DFT results

- the aqueous cleavage of the Si-F bond of Si(SiH3)3-F (a cluster model of silicon after a halogen's etch) by water (helped by H3PO4), 3 further explicit waters, etchant at 1 mol/L, direct path with no adduct: ωB97M-V/SMD//B3LYP-D4 (remark: this method missed its lab check) gas-phase electronic contribution to ΔG‡ at 25 °C 11.8 kJ mol⁻¹, continuum solvation contribution to ΔG‡ at 25 °C 5.4 kJ mol⁻¹, contribution of the zero-point energy change to the free energy of activation at 25 °C -3.1 kJ mol⁻¹, thermal correction to ΔH‡ at 25 °C (ZPE not included) -3.2 kJ mol⁻¹, ΔG‡ − ΔH‡ at 25 °C (entropic term, −TΔS‡) 62.7 kJ mol⁻¹
- orthorhombic CaSi (calcium monosilicide) in Cmcm, Si_Ca-V_Ca pair: PBEsol + transition-state theory with r2SCAN vibrations (remark: the same calculation in r2SCAN missed its lab check on diffusion in compounds; a lower path may exist) log10(D_defect,b / cm² s⁻¹) at 300 °C -9.7
- α-PbO2-type TiO2 with 1 Sc and 1 Ta both substituting for Ti per 8 formula units, fully optimized lattice, most stable atomic arrangement found: LDA (remark: the same calculation in r2SCAN+rVV10 missed its lab check; these methods wrongly put other TiO2 phases below rutile; the α-PbO2-type cell's phonons weren't tested) total-energy difference (this phase minus rutile) -36.3 meV per formula unit
- gas-phase reaction NbF4(NMe2) → NbF4 + NMe2: PBE0-D3(BJ) Nb-L bond length in the reactant (L = leaving ligand, bound through N) 1.910 Å, Wiberg-Mayer bond order to the leaving group (total) 1.16, inverse compliance constant of the breaking bond 392 N/m, total Bader charge of the departing ligand in the reactant complex -0.31 e, D_e to unrelaxed fragments 390 kJ mol⁻¹
- SiO2/Si0.75Ge0.25(001) strained to Si, O atom (bonded to 2 Si at 1.64 to 1.65 Å with an angle of 141°; 0.3 Å into the Si0.75Ge0.25 from the interface) in a stack: PBEsol ΔSCF on HSE06 geometries (remark: atoms' shifts narrowly missed their lab check; one small model of the interface; the alloy is an ordered stand-in; includes this model's interface dipole) O 1s BE shift (reference: mean peak position inside the amorphous SiO2 film) -1.33 eV, initial-state O 1s core-level shift with respect to the average line position inside the a-SiO2 0.06 eV, O 1s final-state shift vs. the mean BE inside the a-SiO2 layer -1.39 eV
- the aqueous half-reaction [MoOF(OH)4]²⁻ + H⁺ + e⁻ ⇌ [MoF(OH)5]²⁻: r2SCAN-D4/SMD//B3LYP-D4 with no outer waters (remark: the same calculation in ωB97M-V/SMD missed its lab check; the method's mean absolute error on like measurements is 0.26 V) standard-state reduction potential referenced to SHE -0.67 V
- cubic LiIrIn2 in Fm-3m: PBEsol + Boltzmann transport (remark: the same calculation in r2SCAN missed its lab check) λ_mfp at 295 K, from ρλ/ρ_e-ph 11.0 nm, current-weighted electron mean free path at 295 K 12.0 nm
- first intermediate in the aqueous cleavage of the Si-Ge bond of Si(GeH3)F2-GeH3 (a cluster model of SiGe) by water, 3 further explicit waters, in pure water, associative path; at this point: adduct: B3LYP-D4/C-PCM Si–Ge distance to the leaving group 2.401 Å, d(Si–O) of the new bond 1.715 Å, bond angle between the newly attached and departing groups 119 °
- the reaction Ti(N(CH3)2)2Cl2* → Ti(N(CH3)2)Cl2* + N(CH3)2* on Si-terminated C54-TiSi2(111): harmonic transition-state theory on RPBE//rev-vdW-DF2 log₁₀(k_−1/s⁻¹), reverse step, per site with θ = 1 for each reacting adsorbate, T = 300 °C 8.9, log₁₀ of the surface reaction probability per collision from the gas phase at 300 °C -12.0
- hexagonal Os (osmium) in P63/mmc, point defect Co_Os: optB86b-vdW on r2SCAN geometries Co magnetic moment 0.0 Bohr magnetons
- clean W(110) surface, reaction MoF6 → MoF5* + F* at a full inhibitor layer of pyridine (bound by pyridine → C5H4N* + ½ H2; 4.7 per nm²), at a gas pressure of 10 Pa, in a 1.48 nm² simulation cell: transition-state theory on r2SCAN+rVV10 (remark: not checked against measurements; each molecule is taken to wait as the bound ion; from a constrained structure, not a true saddle; other bonds change too; the adsorbed precursor is ionized, so this holds only at about one per cell; the inhibitors move aside, over an unknown barrier; the product can fall back, so it assumes a further step that takes 1 s; the top may be a constrained point on the way into the layer; with estimated vibrations) log10 of the net rate per site in s⁻¹ at 250 °C, ignoring competing reactions -7.2, log10 of the net rate per site in s⁻¹ at 400 °C, ignoring competing reactions -5.9, log10 of the net rate per site in s⁻¹ at 550 °C, ignoring competing reactions -5.1
- amorphous SiO2 capacitor with Mo(110) electrodes and 1.8 excess O atoms per nm², O atom (bonded to 1 Si at 1.60 Å and 1 Mo at 1.95 Å with an angle of 151°; 2.0 Å into the amorphous SiO2 from the electrode's outer plane) in a stack: r2SCAN ΔSCF (remark: atoms' shifts narrowly missed their lab check; one small model of the interface; the stack has a lower, rebuilt form; the shift's zero is unsure by a few tenths of an eV) ΔBE(O 1s) vs. the mean in amorphous SiO2 at 3–5.5 Å from the metal -1.95 eV